With r²SCAN+rVV10, we obtain for orthorhombic CrH2C4PO4 in Cmce, No. 64 a field gradient Vzz (Cr) of -7.22 ×10²¹ V/m², a field gradient's asymmetry (Cr) of 0.54, a quadrupole coupling size (Cr) of 26.2 MHz, a highest NQR line (Cr) of 13.7 MHz, a field gradient Vzz (P) of -4.58 ×10²¹ V/m² and a field gradient's asymmetry (P) of 0.36. With r2SCAN meta-GGA, we obtain for rhombohedral AuSb2As in R-3m, No. 166 a field gradient Vzz (Sb) of -1.35 ×10²¹ V/m², a field gradient's asymmetry (Sb) of 0.00, a quadrupole coupling size (Sb) of 17.7 MHz, a highest NQR line (Sb) of 5.30 MHz, a field gradient Vzz (As) of -0.61 ×10²¹ V/m² and a field gradient's asymmetry (As) of 0.00. Calculations on tetragonal RbRuO4 in I41/a, No. 88 with r2SCAN meta-GGA yield a field gradient Vzz (Rb) of -0.57 ×10²¹ V/m², a field gradient's asymmetry (Rb) of 0.01, a quadrupole coupling size (Rb) of 1.84 MHz, a highest NQR line (Rb) of 0.919 MHz, a field gradient Vzz (Ru) of -13.3 ×10²¹ V/m² and a field gradient's asymmetry (Ru) of 0.00. With r2SCAN meta-GGA, we obtain for triclinic NaAg4F7 in P1, No. 1 a field gradient Vzz (Na) of -0.63 ×10²¹ V/m², a field gradient's asymmetry (Na) of 0.50, a quadrupole coupling size (Na) of 1.58 MHz and a highest NQR line (Na) of 0.822 MHz. Calculations on monoclinic Pb2OI2 in C2/m, No. 12 with r²SCAN+rVV10 yield a field gradient Vzz (O) of -5.73 ×10²¹ V/m², a field gradient's asymmetry (O) of 0.41, a quadrupole coupling size (O) of 3.55 MHz and a highest NQR line (O) of 1.03 MHz. With r2SCAN meta-GGA, we obtain for La2AgMnSe5 in Cmcm a field gradient Vzz (Ag) of 4.37 ×10²¹ V/m², a field gradient's asymmetry (Ag) of 0.09, a field gradient Vzz (La) of 4.61 ×10²¹ V/m², a field gradient's asymmetry (La) of 0.67, a quadrupole coupling size (La) of 23.0 MHz and a highest NQR line (La) of 4.69 MHz. With r²SCAN+U+rVV10, we obtain for monoclinic NaTlFe2Cl8 in C2/m, No. 12 a field gradient Vzz (Na) of -0.31 ×10²¹ V/m², a field gradient's asymmetry (Na) of 0.13, a quadrupole coupling size (Na) of 0.792 MHz, a highest NQR line (Na) of 0.397 MHz, a field gradient Vzz (Tl) of -10.1 ×10²¹ V/m² and a field gradient's asymmetry (Tl) of 0.74. With r2SCAN meta-GGA, we obtain for monoclinic K5Pb2F13 in C2/m, No. 12 a field gradient Vzz (Pb) of 10.2 ×10²¹ V/m² and a field gradient's asymmetry (Pb) of 0.49.